ordered NaBa₀.₅Sr₀.₅Bi [P-4m2, No. 115] | N12 | direction-averaged hole mass m_h (harmonic mean): 0.979 m_e | Voigt–Reuss–Hill shear modulus: 9.29 GPa | Young's modulus E in the Hill approximation: 24.19 GPa | C11: 32.86 GPa | C12: 15.44 GPa
Sn₂Ca₃O₇ [Cmmm, No. 65] | r2SCAN | direction-averaged hole mass m_h (harmonic mean): 1.099 m_e
RhHfLiGe [F-43m, No. 216] | PBEsol (remark: doubtful: two programs disagree under PBEsol) | direction-averaged hole mass m_h (harmonic mean): 0.620 m_e
Mg5ZnS3Se3 [R3] | r2SCAN | direction-averaged hole mass m_h (harmonic mean): 0.700 m_e
TaBa₂ScO₆ [Amm2, No. 38] | MS1 (remark: doubtful) | direction-averaged hole mass m_h (harmonic mean): 1.692 m_e
PbRbSbBr₆ [P312, No. 149] | LDA (remark: doubtful: it relaxed to a cell whose proportions differ from the given one's by over 8%) | direction-averaged hole mass m_h (harmonic mean): 1.776 m_e
La4O4TeS [Cmmm] | r2SCAN+rVV10 | direction-averaged hole mass m_h (harmonic mean): 0.693 m_e
Mo₃Si₄Ge₂ [C2, No. 5] | HISS (remark: doubtful) | direction-averaged hole mass m_h (harmonic mean): 0.483 m_e
BaHOAt [C2/m, No. 12] | HSE03 | direction-averaged hole mass m_h (harmonic mean): 1.184 m_e | Voigt–Reuss–Hill shear modulus: 4.91 GPa | Young's modulus E in the Hill approximation: 13.45 GPa | frequency of the highest optical mode at Γ in the computed cell: 3804 cm-1 | Hill-averaged Poisson ratio: 0.371 | polycrystalline longitudinal sound velocity: 2.161 km s⁻¹
ordered Cs₀.₅K₀.₅BeBr₃ [Cm, No. 8] | MS1 | direction-averaged hole mass m_h (harmonic mean): 2.601 m_e | excess enthalpy over a mechanical mixture of Cmc21 CsBeBr₃ and Cmc21 KBeBr₃: 2.580 meV atom⁻¹
HgNa₂SiTe₄ [I-42m, No. 121] | LDA (remark: doubtful: the gap is so narrow that the bands may be inverted) | direction-averaged hole mass m_h (harmonic mean): 0.778 m_e
Hg₂BeTe₃ [Cmc2₁, No. 36] | optPBE-vdW (remark: doubtful: the gap is so narrow that the bands may be inverted) | direction-averaged hole mass m_h (harmonic mean): 0.078 m_e